Q: What does PBEsol give for V2RhPd [No. 123]?
A: The bulk modulus is 238 GPa.

Task: estimate the PET-OMat-S (machine-learned potential) result for Cs3K2AuSb2 [No. 166].
Answer: bulk modulus 14 GPa

Q: What does BEEF-vdW give for TlCuSe [No. 194] (remark: doubtful: differences from other cells or methods may come from unequal k-meshes, smearings or other settings)?
A: The bulk modulus is 37 GPa.

Task: estimate the MACE-MPA-0 (machine-learned potential) result for TiNb5Ga2C2 [No. 38] (using the Zr5TiGa2C2 cell parameters).
Answer: bulk modulus 54 GPa

Task: estimate the r²SCAN result for Sr2BiNbO6 [No. 12].
Answer: bulk modulus 137 GPa

Task: estimate the PBEsol+D4 result for KRb3Li4Te4 [No. 2].
Answer: bulk modulus 21 GPa

Task: estimate the SOGGA result for PbZnTe2 [No. 123].
Answer: bulk modulus 51 GPa

Task: estimate the PBEsol result for BaFeSeO6 [No. 149].
Answer: bulk modulus 110 GPa

Q: What does PBEsol give for Ga2SSeTe [No. 8]?
A: The bulk modulus is 30 GPa.

Task: estimate the PET-OMat-S (machine-learned potential) result for CeFeGa2 [No. 63].
Answer: bulk modulus 73 GPa

Q: What does PBEsol give for InAl4PSb4 [No. 82] (under an applied pressure of 1 GPa)?
A: The bulk modulus is 61 GPa.

Q: What does GAM give for Cs2SiH6 [No. 225]?
A: The bulk modulus is 16 GPa.

Q: What does SevenNet-0 (machine-learned potential) give for Pd8Si2Bi [No. 12] (remark: doubtful: it relaxed to a cell whose proportions differ from the given one's by over 8%)?
A: The bulk modulus is 117 GPa.

Q: What does PET-OMat-S (machine-learned potential) give for Mg4Pd3Cd [No. 166]?
A: The bulk modulus is 79 GPa.

Task: estimate the MACE-MPA-0 (machine-learned potential) result for TaCr2C2 [No. 166].
Answer: bulk modulus 261 GPa

Task: estimate the r²SCAN result for Sc4Pt3In [No. 166].
Answer: bulk modulus 125 GPa

Q: What does PBEsol give for Cu3VS3Te [No. 160]?
A: The bulk modulus is 47 GPa.

Q: What does SevenNet-l3i5 (machine-learned potential) give for CsInI3 [R-3]?
A: The bulk modulus is 9 GPa.

Task: estimate the r²SCAN result for HfTiPd2Ge4 [No. 99] (using the HfTiNi2Ge4 cell parameters).
Answer: bulk modulus 184 GPa

Q: What does r²SCAN give for CoAg3 [No. 221]?
A: The bulk modulus is 111 GPa.

Task: estimate the r²SCAN result for W5VN6 [No. 156] (remark: doubtful: the cell is unstable against strain in DFT).
Answer: bulk modulus 307 GPa

Q: What does MACE-MPA-0 (machine-learned potential) give for Ag12Sn2BiPb [I4/mmm]?
A: The bulk modulus is 62 GPa.

Q: What does PBEsol give for Li2HgSiS3Se [Cm]?
A: The bulk modulus is 43 GPa.

Task: estimate the optPBE-vdW result for K2LiSb [No. 63].
Answer: bulk modulus 15 GPa

Task: estimate the LDA result for K2LiMnH6 [P-3m1].
Answer: bulk modulus 20 GPa

Q: What does r²SCAN give for Sc2CoIn [No. 123]?
A: The bulk modulus is 85 GPa.

Task: estimate the r²SCAN result for RuPtNi4Si6 [No. 25].
Answer: bulk modulus 197 GPa

Task: estimate the PET-OMat-S (machine-learned potential) result for TiRuNi2Ge2 [P4mm].
Answer: bulk modulus 174 GPa

Q: What does SevenNet-0 (machine-learned potential) give for TiWNiCu [No. 6] (remark: doubtful: it relaxed to a cell whose proportions differ from the given one's by over 8%)?
A: The bulk modulus is 215 GPa.

Q: What does PBEsol give for La3RuPb [No. 221] (using the La3RuSn cell parameters)?
A: The bulk modulus is 60 GPa.

Task: estimate the PET-MAD-S 1.6 (machine-learned potential) result for Mg5Ag3 [Cmmm].
Answer: bulk modulus 57 GPa

Q: What does rVV10 give for Mo4TiSSe9 [No. 156]?
A: The bulk modulus is 46 GPa.